Formula, Space group, Functional, Mass per unit volume [g/cm3], Cohesive energy [eV per atom]
CaMnTe2, P4/nmm, r2SCAN meta-GGA, 4.54, 3.66